Task: estimate the optB88-vdW//rev-vdW-DF2 result for the reaction Ru(MeCp)2(g) + 17 CH3CH2OH(g) → Ru(s) + 17 CH3CHO(g) + 12 CH4(g) (remark: this method missed its lab check, putting depositions too far uphill).
Answer: reaction energy from total electronic energies 1.40 eV, Gibbs free energy of reaction at 200 °C and 1 bar partial pressure of each gas -8.80 eV, Gibbs free energy of reaction at 300 °C and 1 bar partial pressure of each gas -10.51 eV and Gibbs free energy of reaction at 400 °C and 1 bar partial pressure of each gas -12.21 eV

Q: What does rev-vdW-DF2 give for the reaction NbH3Cp2(g) + 4 SiH4(g) → NbSi2(s) + 2 cyclo[CH(SiH3)CHCHCHCH](g) + 13/2 H2(g) (remark: this method missed its lab check, putting depositions too far uphill)?
A: The reaction energy from total electronic energies is -0.85 eV, the Gibbs free energy of reaction at 200 °C and 1 bar partial pressure of each gas is -3.00 eV, the Gibbs free energy of reaction at 300 °C and 1 bar partial pressure of each gas is -3.42 eV and the Gibbs free energy of reaction at 400 °C and 1 bar partial pressure of each gas is -3.84 eV.